Calculated properties

| Compound | Space group | System | Method | Remark | E<sub>vac</sub> − E<sub>F</sub> [eV] |
|---|---|---|---|---|---|
| (11-20) trigonal RuIrPd surface | P3m1, no. 156 | film thickness 6.8 Å | DFT-PBEsol | - | 4.75 |
| (11-20) hexagonal Ag<sub>2</sub>PdSn surface | P-6m2, no. 187 | film thickness 4.5 Å | HLE17 | - | 4.86 |
| (100) TiAl3-type TaNi<sub>3</sub> surface | - | film thickness 3.6 Å | r²SCAN+rVV10 | - | 4.67 |
| Ta<sub>2</sub>Nb<sub>5</sub> | - | film with its surfaces parallel to the (0001) planes, thickness ≈ 13 Å, indexed as {111} in the underlying cubic cell, Mo substituted for the outermost Ta | DFT-PBEsol | - | 4.20 |
| (100) monoclinic MgBi<sub>2</sub> surface | C2/m, no. 12 | film thickness 10.2 Å | DFT-HSE06 | doubtful | 4.35 |
| (001) orthorhombic HfTa<sub>5</sub>Mo<sub>6</sub> surface | Immm, no. 71 | film thickness 20.4 Å | DFT-r2SCAN | - | 4.72 |
| (110) tetragonal Pt<sub>4</sub>Ni surface | I4/m, no. 87 | film thickness 12.9 Å | DFT-r2SCAN | - | 5.32 |
| (101) tetragonal W<sub>2</sub>Mo surface | I4/mmm, no. 139 | film thickness 11.9 Å | DFT-HSE06 | - | 4.05 |
| (11-20) trigonal Nb<sub>2</sub>CuCS<sub>2</sub> surface | P3m1, no. 156 | film thickness 5.0 Å | DFT-HSE06 | - | 4.83 |
| Hf6N5 | C2/m | (110) surface, 4.6 Å film | DFT-PBEsol | - | 3.68 |
| (010) orthorhombic Ba<sub>2</sub>IrPdIn<sub>4</sub> surface | Amm2, no. 38 | film thickness 9.0 Å | r²SCAN+D3(BJ)-ATM | - | 3.27 |
| (001) orthorhombic Ti<sub>5</sub>Co<sub>6</sub>Ni surface | Immm, no. 71 | film thickness 5.9 Å | r²SCAN+rVV10 | - | 4.55 |